Calculated properties

Crystal  Symmetry  Functional  Remark  Highest Γ-point phonon frequency [cm⁻¹]
BaSrTiO4  I4mm, No. 107  DFT-r2SCAN  without LO-TO splitting  551